[transition-state theory on optB88-vdW//r²SCAN+rVV10] clean Ru(0001), reaction [C5HF6O2]* + Ru(EtCp)2 → EtCp* + [C5HF6O2]Ru(EtCp)* (Ru(EtCp)2 = bis(ethylcyclopentadienyl)ruthenium) at a full inhibitor layer of hexafluoroacetylacetone (enol) (bound by Hhfac → C5HO2F6* + ½ H2; 2.5 per nm²), cell footprint 1.57 nm², gas pressure set to 10 Pa (remark: not checked against measurements; from a constrained structure, not a true saddle; its electronic state is in doubt; with estimated vibrations): decadic logarithm of the rate coefficient in s⁻¹ for reaction out of the adsorbed state at 250 °C = -43.6
[transition-state theory on rev-vdW-DF2//r²SCAN+rVV10] amorphous SiO2 with 4.1 OH per nm², reaction O-H* + Mo(NtBu)2(NMe2)2 → O-Mo(NtBu)2(NMe2)* + HNMe2 (Mo(NtBu)2(NMe2)2 = bis(tert-butylimido)bis(dimethylamido)molybdenum) at a full inhibitor layer of acetic acid (bound by AcOH + OH* → C2H3O2* + H2O; 3.4 per nm²), less one molecule per cell,, 1.45 nm² cell, gas at 10 Pa (remark: not checked against measurements; an unconfirmed saddle; one patch of a glass that a learned potential made; the slab has a lower form; with estimated vibrations): decadic logarithm of the rate coefficient in s⁻¹ for reaction out of the adsorbed state at 250 °C = 12.6, log10 of the reverse rate constant in s⁻¹ at 250 °C = 12.4, log10 of the reaction probability at 250 °C = -0.5
[transition-state theory on ωB97M-V//r²SCAN+rVV10] amorphous HfO2 with 6.7 OH/nm², reaction O-H* + Ru(tmm)(CO)3 → O-Ru(CO)3(tmm·H)* (Ru(tmm)(CO)3 = tricarbonyl(trimethylenemethane)ruthenium) at a full inhibitor layer of butanethiol (bound by BuSH + OH* → C4H9S* + H2O; 3.3 per nm²), cell footprint 1.19 nm², gas pressure set to 10 Pa (remark: not checked against measurements; from a constrained structure, not a true saddle; one patch of a glass that a learned potential made; the true top may be higher; with estimated vibrations): decadic logarithm of the rate coefficient in s⁻¹ for reaction out of the adsorbed state at 250 °C = -13.9
[transition-state theory on optB88-vdW//r²SCAN+rVV10] clean Mo(110), reaction [C4H9S]* + MoCl5 → Cl* + [C4H9S]MoCl4* at a full inhibitor layer of butanethiol (bound by BuSH → C4H9S* + ½ H2; 5.9 per nm²), cell footprint 1.54 nm², gas pressure set to 10 Pa (remark: not checked against measurements; each molecule is taken to wait as the bound ion; from a constrained structure, not a true saddle; the adsorbed precursor is ionized, so this holds only at about one per cell; the rate leaves out the wait in a deeper state, so may be far too fast; the top may be a constrained point on the way into the layer; with estimated vibrations): decadic logarithm of the rate coefficient in s⁻¹ for reaction out of the adsorbed state at 400 °C = -10.8